First-principles data

La3FeInS7 (10-10) (#173), a half-occupied layer of Fe termination above S, S, S, La, LaS, InS, La, S, S, S, S, La, InS, LaS, La, S, S, S, 2 Fe and S by r²SCAN => isotropic surface stress f (tensile positive) -0.4 N/m
CdZnTe2 (#115), Cd_i by HSE06 (remark: further charges may be stable) => transition level ε(2+/+) measured from the VBM 1.24 eV, transition level ε(2+/+) measured down from the CBM 0.58 eV, transition level ε(+/0) measured from the VBM 1.46 eV, transition level ε(+/0) measured down from the CBM 0.35 eV
Ag8GeS6 (#33), Fe_Ge by HSE06 => transition level ε(0/−) measured from the VBM 0.24 eV, transition level ε(0/−) measured down from the CBM 1.29 eV
MgZn2S3 (#44), Al_Zn by HSE06 => transition level ε(+/0) measured from the VBM 3.64 eV, transition level ε(+/0) measured down from the CBM 0.05 eV
SrCa(CO3)2 (Pmc21), (100) surface, ending in O over CaCO, from the bulk band edges by HSE06 => electron affinity 1.03 eV
wurtzite InN (P63mc), (11-20) surface, ending in InN over InN by r²SCAN => Δz of surface In (positive away from the slab center) -0.19 Å, Δz of surface N (positive away from the slab center) 0.03 Å
ZrRhZn (130) (#63), Rh termination above Zr by r²SCAN => WF 3.88 eV
Ag5BiO4 (001) (#14), Ag termination above O by r²SCAN => isotropic surface stress f (tensile positive) -0.3 N/m